Calculated properties

LAK + Boltzmann transport predicts that L12 Al3Lu(111) under a thin melt-quenched Al2O3 layer (layer coverage 50 nm⁻², mean over 2 configurations, surface supercell area 120 Å²) (remark: the same calculation in r2SCAN missed its lab check on pure metals; a learned potential made the layer) has a non-specularity 1 − p of electron scattering (0 if specular) of 0.883 and a resistivity size-effect coefficient per surface, Δρ × t, thick-film limit of 19.51 μΩ cm nm.
r2SCAN+rVV10 predicts that the reaction N-H* + Ru(tmm)(CO)3 → N-Ru(CO)3(tmm·H)* (Ru(tmm)(CO)3 = tricarbonyl(trimethylenemethane)ruthenium) on amorphous Si3N4 with 4.3 NH2 and 4.3 NH per nm² (1.16 nm² cell) (remark: this method missed its lab check on barriers; its edge-sharing tetrahedra may be unusually reactive; one patch of a glass that a learned potential made; the adsorbed and transition states count from slightly different forms of the surface; the reference surface relaxed to a lower form; the saddle may be that of another motion; the slab has a lower form) has an E_TS − E_IS, with the adsorbed state as initial state (IS) of 1.06 eV.
PBE0-D3(BJ)/SMD//B3LYP-D4 predicts that Ge–Si oxidation by H2O2(aq) in SiGe modeled as the GeH(OH)2-SiH3 cluster (stepwise oxidation mechanism, 3 additional explicit waters, etchant concentration 1 mol/L) (remark: this method missed its lab check; ωB97M-V's barriers for Ge and SiGe are far above those from measured etch rates) has a Gibbs free energy of activation ΔG‡ at 25 °C for the greatest climb from the reactants or any previously reached minimum of 85.0 kJ mol⁻¹ and a log10 k (Eyring, per bond, k in s⁻¹, 25 °C, 1 M etchant) of -2.1.
r2SCAN-D4//ωB97X-D3(BJ) gives the gas-phase dissociative ionization e⁻ + Rh(allyl) → Rh⁺ + allyl + 2 e⁻ (remark: not checked against measurements; an atom's spin-orbit lowering may be too small) an E_th (thermochemical, 0 K) of 10.70 eV.